DFT results

| Crystal | Space group | System | Method | net spin moment [μ_B/atom] |
|---|---|---|---|---|
| Cr2FeCoO6 | R3 | (11-20) biaxial strain, ε = -1% | DFT-PBEsol | 1.03 |
| EuSrHfZrO6 | F-43m | at 2 GPa | DFT-PBE | 0.70 |